First-principles data

triclinic BiGeTe3 (No. 2), Ga dopant on a Ge site, substitution level 1/6
functional: DFT-PBEsol
substitution energy: -0.37 eV

cubic NiTa3 (No. 223), Sc dopant on a Ta site, substitution level 1/24
functional: r2SCAN+SOC
substitution energy: 0.14 eV

hexagonal chromium disilicide, vanadium dopant on a Si site, substitution level 1/18
functional: DFT-PBEsol
substitution energy: 1.40 eV

trigonal Au6CuInSn8 (No. 164), Bi dopant on a Sn site (site 2 of 4), substitution level 1/24
functional: DFT-HSE06
substitution energy: 0.30 eV